Computed values

Within HSE06 on r2SCAN geometries, an O atom (bonded to 1 In and 3 Zn; 3.00 Å from the defect) at an O vacancy holding two H (charge 0; as two H on metals; the missing O was bonded to 2 In and 2 Zn; nearest metals In at 2.0 Å, Zn at 2.1 Å, Zn at 2.2 Å, In at 2.9 Å and Ga at 3.1 Å) in amorphous In-Ga-Zn oxide (In:Ga:Zn = 1:1:4) (remark: such values missed their lab check; a learned potential made the glass) is found to have a ¹⁷O quadrupolar coupling constant C_Q of 2.00 MHz.
An O atom (bonded to 3 Ga; 2.46 Å from the defect) at an O vacancy (charge +2; the missing O was bonded to 4 Ga; nearest metals Ga at 2.1 Å, Ga at 2.2 Å, Ga at 2.3 Å, Ga at 2.5 Å and Ga at 3.4 Å) in Ga2O3 in the amorphous phase was studied in HSE06 on r2SCAN geometries (remark: such values missed their lab check; a learned potential made the glass), where its ¹⁷O quadrupolar coupling constant C_Q equals 5.75 MHz.
An O atom (bonded to 1 In and 3 Zn; 2.65 Å from the defect) at an O vacancy holding one H (charge -1; as H on metal; the missing O was bonded to 1 In and 3 Zn; nearest metals Zn at 1.8 Å, Zn at 2.0 Å, Zn at 2.2 Å, In at 2.7 Å and Zn at 3.0 Å) in amorphous indium zinc oxide with an atomic In:Zn ratio of 1:5 was studied in LAK on r2SCAN geometries (remark: such values missed their lab check; a learned potential made the glass; it may ionize in a larger cell; metals trap two of the electrons, and in HSE06 such forms are almost never as stable as charge +1; includes a lasting rearrangement of the glass), where its ¹⁷O quadrupolar coupling constant C_Q equals 1.17 MHz.
An O atom (bonded to 1 In, 1 Ga and 2 Zn; 2.60 Å from the defect) at an O vacancy holding one H (charge +1; as H on metal; the missing O was bonded to 2 Ga and 1 Zn; nearest metals Ga at 1.8 Å, Ga at 1.9 Å, Zn at 2.2 Å, Ga at 2.9 Å and Zn at 3.4 Å) in amorphous mixed oxide of indium, gallium and zinc in the atomic proportions 1:3:2 was studied in r2SCAN meta-GGA (remark: such values missed their lab check; a learned potential made the glass), where its ¹⁷O quadrupolar coupling constant C_Q equals -2.00 MHz and its EFG asymmetry parameter η equals 0.09.
An O atom (bonded to 1 In and 2 Ga; 2.96 Å from the defect) at an O vacancy with one H 2.1 Å away (charge -1; as H on metal; the missing O was bonded to 1 In and 2 Ga; the metals nearest to the vacant site are Ga at 1.6 Å, Ga at 1.6 Å, In at 2.3 Å, Ga at 3.5 Å and Ga at 3.8 Å) in amorphous mixed oxide of indium, gallium and zinc in the atomic proportions 2:3:1 was studied in HSE06 on r2SCAN geometries (remark: such values missed their lab check; a learned potential made the glass; metals trap two of the electrons, and in HSE06 such forms are almost never as stable as charge +1; the sign means little, as η is near 1), where its ¹⁷O quadrupolar coupling constant C_Q equals 4.61 MHz.
Within HSE06 on r2SCAN geometries, an O atom (neighbours Ga at 1.88 Å (which has 4 O), Ga at 1.89 Å (4 O), Ga at 1.98 Å (4 O); 2.21 Å from the defect) at an O vacancy (charge +2; the missing O was bonded to 1 In and 2 Ga; nearest metals Ga at 2.1 Å, Ga at 2.4 Å, In at 2.5 Å, Ga at 3.6 Å and Ga at 3.6 Å) in amorphous indium gallium oxide with an atomic In:Ga ratio of 1:5 (remark: such values missed their lab check; a learned potential made the glass; includes a lasting rearrangement of the glass) is found to have a ¹⁷O quadrupolar coupling constant C_Q of 7.23 MHz and an EFG asymmetry parameter η of 0.43.
An O atom (bonded to 2 Ga and 1 Zn at 1.89 to 2.03 Å) in amorphous In-Ga-Zn oxide (In:Ga:Zn = 5:1:3) (defect-free, quenched sample 5) was studied in LAK on r2SCAN geometries (remark: such values missed their lab check; a learned potential made the glass), where its ¹⁷O quadrupolar coupling constant C_Q equals 3.21 MHz.
An O atom (neighbours Ga at 1.88 Å (which has 4 O), Ga at 1.90 Å (4 O), Ga at 1.91 Å (4 O); 2.08 Å from the defect) at an O vacancy (charge +2; the missing O was bonded to 3 Ga; nearest metals Ga at 2.0 Å, Ga at 2.1 Å, Ga at 2.2 Å, In at 3.2 Å and Ga at 3.7 Å) in amorphous indium gallium oxide with an atomic In:Ga ratio of 1:2 was studied in HSE06 on r2SCAN geometries (remark: such values missed their lab check; a learned potential made the glass; includes a lasting rearrangement of the glass), where its ¹⁷O quadrupolar coupling constant C_Q equals 7.06 MHz and its EFG asymmetry parameter η equals 0.25.
Within r2SCAN meta-GGA, an O atom (bonded to 2 Ga and 2 Zn; 3.68 Å from the defect) at an O vacancy holding one H (charge +1; as H on metal; the missing O was bonded to 2 Ga and 1 Zn; nearest metals Zn at 1.9 Å, Ga at 2.0 Å, Ga at 2.5 Å, Ga at 3.1 Å and Ga at 3.2 Å) in amorphous Ga-Zn oxide (Ga:Zn = 2:1) (remark: such values missed their lab check; a learned potential made the glass) is found to have a ¹⁷O quadrupolar coupling constant C_Q of 1.66 MHz and an EFG asymmetry parameter η of 0.56.
Within LAK on r2SCAN geometries, an O atom (bonded to 1 In and 2 Ga; 2.87 Å from the defect) at interstitial H (charge +1; as a hydroxyl; nearest metals In at 2.7 Å, In at 2.8 Å, Zn at 2.9 Å, Zn at 2.9 Å and Ga at 3.1 Å) in amorphous mixed oxide of indium, gallium and zinc in the atomic proportions 1:1:2 (remark: such values missed their lab check; a learned potential made the glass) is found to have a ¹⁷O quadrupolar coupling constant C_Q of 5.84 MHz.
Within LAK on r2SCAN geometries, an O atom (bonded to 1 Ga and 3 Zn; 2.95 Å from the defect) at an O vacancy (charge +2; the missing O was bonded to 1 Ga and 2 Zn; nearest metals Zn at 2.4 Å, Ga at 2.4 Å, Zn at 3.0 Å, Zn at 3.2 Å and Zn at 3.5 Å) in amorphous gallium zinc oxide with an atomic Ga:Zn ratio of 1:2 (remark: such values missed their lab check; a learned potential made the glass) is found to have a ¹⁷O quadrupolar coupling constant C_Q of -2.75 MHz.
An O atom (bonded to 2 In and 1 Zn; to 3 In and 1 Zn without the defect; 3.25 Å from the defect) at interstitial H (charge +1; as a hydroxyl; nearest metals Zn at 2.5 Å, In at 2.7 Å, Zn at 3.0 Å, Zn at 3.1 Å and Ga at 3.4 Å) in InGaZnO4 in a low-density amorphous state at 5.24 g/cm³ was studied in HSE06 on r2SCAN geometries (remark: such values missed their lab check; a learned potential made the glass; includes a lasting rearrangement of the glass), where its ¹⁷O quadrupolar coupling constant C_Q equals 4.51 MHz.
An O atom (bonded to 2 In and 1 Ga; 3.60 Å from the defect) at an O vacancy (charge +2; the missing O was bonded to 3 In and 1 Ga; nearest metals In at 2.1 Å, In at 2.2 Å, In at 2.6 Å, Ga at 2.6 Å and In at 3.6 Å) in amorphous In-Ga oxide (In:Ga = 3:1) was studied in r2SCAN meta-GGA (remark: such values missed their lab check; a learned potential made the glass), where its ¹⁷O quadrupolar coupling constant C_Q equals 3.83 MHz and its EFG asymmetry parameter η equals 0.45.
An O atom (of a hydroxyl; neighbours Ga at 1.89 Å (which has 4 O), In at 2.23 Å (6 O); H at 0.975 Å; 0.98 Å from the defect) at interstitial H (charge +1; as a hydroxyl; nearest metals Ga at 2.5 Å, In at 2.7 Å, In at 3.0 Å, Zn at 3.0 Å and Ga at 3.1 Å) in amorphous mixed oxide of indium, gallium and zinc in the atomic proportions 1:2:1 was studied in LAK on r2SCAN geometries (remark: such values missed their lab check; a learned potential made the glass; the sign means little, as η is near 1), where its ¹⁷O quadrupolar coupling constant C_Q equals -6.13 MHz and its EFG asymmetry parameter η equals 0.88.
An O atom (bonded to 4 In at 2.08 to 2.24 Å) in amorphous indium zinc oxide with an atomic In:Zn ratio of 5:1 (quenched structure 3, no defects) was studied in r2SCAN with semicore states (remark: such values missed their lab check; a learned potential made the glass), where its ¹⁷O quadrupolar coupling constant C_Q equals 1.08 MHz.
An O atom (bonded to 2 In and 1 Ga at 1.82 to 2.19 Å) in amorphous mixed oxide of indium, gallium and zinc in the atomic proportions 3:2:1 (quenched structure 7, no defects) was studied in r2SCAN with semicore states (remark: such values missed their lab check; a learned potential made the glass), where its ¹⁷O quadrupolar coupling constant C_Q equals 3.68 MHz.
Within LAK on r2SCAN geometries, an O atom (bonded to 2 In and 1 Ga; to 2 In, 1 Ga and 1 Zn without the defect; 3.21 Å from the defect) at an O vacancy (charge +2; the missing O was bonded to 2 Ga and 1 Zn; nearest metals Ga at 2.2 Å, Zn at 2.5 Å, Ga at 2.9 Å, Ga at 3.0 Å and Ga at 3.2 Å) in amorphous mixed oxide of indium, gallium and zinc in the atomic proportions 1:4:1 (remark: such values missed their lab check; a learned potential made the glass; includes a lasting rearrangement of the glass) is found to have a ¹⁷O quadrupolar coupling constant C_Q of 3.51 MHz.
An O atom (bonded to 3 In; to 3 In and 1 Zn without the defect; 1.89 Å from the defect) at an O vacancy (charge +2; the missing O was bonded to 4 In; nearest metals In at 2.4 Å, In at 2.5 Å, In at 2.5 Å, In at 2.7 Å and Zn at 3.5 Å) in amorphous indium zinc oxide with an atomic In:Zn ratio of 2:1 was studied in HSE06 on r2SCAN geometries (remark: such values missed their lab check; a learned potential made the glass; the sign means little, as η is near 1), where its ¹⁷O quadrupolar coupling constant C_Q equals -5.17 MHz.
An O atom (bonded to 4 Zn; 2.84 Å from the defect) at an O vacancy with one H 2.2 Å away (charge -1; as H on metal; the missing O was bonded to 1 In and 3 Zn; the metals nearest to the vacant site are Zn at 1.6 Å, In at 1.9 Å, Zn at 2.1 Å, Zn at 2.2 Å and Zn at 3.2 Å) in amorphous indium zinc oxide with an atomic In:Zn ratio of 1:3 was studied in HSE06 on r2SCAN geometries (remark: such values missed their lab check; a learned potential made the glass; the structure isn't a minimum in HSE06; it may ionize in a larger cell; metals trap two of the electrons, and in HSE06 such forms are almost never as stable as charge +1), where its ¹⁷O quadrupolar coupling constant C_Q equals -2.26 MHz.
An O atom (bonded to 1 In and 2 Ga at 1.81 to 2.17 Å) in amorphous mixed oxide of indium, gallium and zinc in the atomic proportions 3:1:1 (quenched structure 7, no defects) was studied in r2SCAN with semicore states (remark: such values missed their lab check; a learned potential made the glass), where its ¹⁷O quadrupolar coupling constant C_Q equals 4.82 MHz.
Within r2SCAN meta-GGA, an O atom (bonded to 2 In and 1 Ga; 3.29 Å from the defect) at an O vacancy holding one H (charge +1; as H on metal; the missing O was bonded to 3 In and 1 Zn; nearest metals In at 2.2 Å, In at 2.3 Å, Zn at 2.7 Å, In at 2.7 Å and Zn at 3.6 Å) in amorphous mixed oxide of indium, gallium and zinc in the atomic proportions 10:1:1 (remark: such values missed their lab check; a learned potential made the glass) is found to have a ¹⁷O quadrupolar coupling constant C_Q of 4.52 MHz and an EFG asymmetry parameter η of 0.48.
An O atom (bonded to 2 In, 1 Ga and 1 Zn; 3.79 Å from the defect) at an O vacancy (charge 0; the missing O was bonded to 1 In, 1 Ga and 1 Zn; nearest metals Ga at 1.7 Å, Zn at 1.8 Å, Zn at 2.6 Å, In at 2.9 Å and Ga at 3.7 Å) in amorphous In-Ga-Zn oxide (In:Ga:Zn = 2:1:2) was studied in HSE06 on r2SCAN geometries (remark: such values missed their lab check; a learned potential made the glass), where its ¹⁷O quadrupolar coupling constant C_Q equals -3.00 MHz.
Within r2SCAN with semicore states, an O atom (bonded to 1 Ga and 3 Zn at 1.85 to 2.28 Å) in amorphous gallium zinc oxide with an atomic Ga:Zn ratio of 1:1 (quenched structure 4, no defects) (remark: such values missed their lab check; a learned potential made the glass) is found to have a ¹⁷O quadrupolar coupling constant C_Q of 4.40 MHz.
Within r2SCAN with semicore states, an O atom (bonded to 2 In and 2 Zn at 2.05 to 2.24 Å) in amorphous mixed oxide of indium, gallium and zinc in the atomic proportions 5:1:6 (quenched structure 7, no defects) (remark: such values missed their lab check; a learned potential made the glass) is found to have a ¹⁷O quadrupolar coupling constant C_Q of 4.80 MHz.
Within HSE06 on r2SCAN geometries, an O atom (bonded to 1 Ga and 3 Zn; 2.90 Å from the defect) at an O vacancy (charge +2; the missing O was bonded to 2 Ga and 1 Zn; nearest metals Ga at 1.9 Å, Zn at 2.2 Å, Zn at 3.3 Å, Zn at 3.5 Å and Zn at 3.5 Å) in amorphous gallium zinc oxide with an atomic Ga:Zn ratio of 1:5 (remark: such values missed their lab check; a learned potential made the glass; includes a lasting rearrangement of the glass) is found to have a ¹⁷O quadrupolar coupling constant C_Q of 4.20 MHz.
Within LAK on r2SCAN geometries, an O atom (bonded to 1 In and 4 Zn; 3.10 Å from the defect) at an O vacancy (charge 0; the missing O was bonded to 2 In and 1 Zn; nearest metals In at 2.0 Å, Zn at 2.3 Å, In at 2.6 Å, Zn at 2.6 Å and In at 3.0 Å) in amorphous In-Ga-Zn oxide (In:Ga:Zn = 2:1:3) (remark: such values missed their lab check; a learned potential made the glass; it may ionize in a larger cell) is found to have a ¹⁷O quadrupolar coupling constant C_Q of -1.63 MHz.
An O atom (bonded to 2 In and 1 Ga; 3.09 Å from the defect) at an O vacancy (charge 0; the missing O was bonded to 3 In and 1 Ga; nearest metals Ga at 1.6 Å, In at 2.1 Å, In at 2.6 Å, In at 2.6 Å and Ga at 3.6 Å) in amorphous In-Ga oxide (In:Ga = 1:1) was studied in r2SCAN meta-GGA (remark: such values missed their lab check; a learned potential made the glass), where its ¹⁷O quadrupolar coupling constant C_Q equals 5.11 MHz and its EFG asymmetry parameter η equals 0.30.
An O atom (bonded to 1 Ga and 2 Zn; 2.96 Å from the defect) at interstitial H (charge -1; as a hydroxyl; nearest metals Zn at 2.6 Å, Zn at 2.6 Å, Zn at 2.6 Å, Ga at 2.6 Å and Zn at 2.8 Å) in amorphous mixed oxide of indium, gallium and zinc in the atomic proportions 1:3:6 was studied in LAK on r2SCAN geometries (remark: such values missed their lab check; a learned potential made the glass; it may ionize in a larger cell; metals trap two of the electrons, and in HSE06 such forms are almost never as stable as charge +1; includes a lasting rearrangement of the glass), where its ¹⁷O quadrupolar coupling constant C_Q equals 4.31 MHz.
An O atom (bonded to 3 Ga and 1 Zn; 2.62 Å from the defect) at interstitial H (charge -1; as H on metal; nearest metals Ga at 1.5 Å, Zn at 2.2 Å, Ga at 2.7 Å, Ga at 3.0 Å and Ga at 3.3 Å) in amorphous gallium zinc oxide with an atomic Ga:Zn ratio of 5:1 was studied in r2SCAN meta-GGA (remark: such values missed their lab check; a learned potential made the glass; usually not the lowest form at this charge; includes a lasting rearrangement of the glass; the sign means little, as η is near 1), where its ¹⁷O quadrupolar coupling constant C_Q equals 4.45 MHz and its EFG asymmetry parameter η equals 0.92.
An O atom (bonded to 1 In and 3 Zn; 3.69 Å from the defect) at an O vacancy (charge 0; the missing O was bonded to 2 In and 2 Zn; nearest metals In at 1.8 Å, Zn at 1.8 Å, Zn at 2.5 Å, In at 2.7 Å and Zn at 3.1 Å) in amorphous indium zinc oxide with an atomic In:Zn ratio of 1:2 was studied in HSE06 on r2SCAN geometries (remark: such values missed their lab check; a learned potential made the glass), where its ¹⁷O quadrupolar coupling constant C_Q equals -2.49 MHz.
Within LAK on r2SCAN geometries, an O atom (bonded to 1 In and 2 Zn; 2.88 Å from the defect) at an O vacancy (charge +2; the missing O was bonded to 2 In and 2 Zn; nearest metals Zn at 2.4 Å, In at 2.5 Å, Zn at 2.7 Å, In at 2.8 Å and Zn at 2.9 Å) in amorphous indium zinc oxide with an atomic In:Zn ratio of 1:1 (remark: such values missed their lab check; a learned potential made the glass) is found to have a ¹⁷O quadrupolar coupling constant C_Q of 3.06 MHz.
Within r2SCAN with semicore states, an O atom (bonded to 1 In and 2 Ga at 1.86 to 2.26 Å) in amorphous indium gallium oxide with an atomic In:Ga ratio of 2:1 (quenched structure 7, no defects) (remark: such values missed their lab check; a learned potential made the glass) is found to have a ¹⁷O quadrupolar coupling constant C_Q of -3.83 MHz.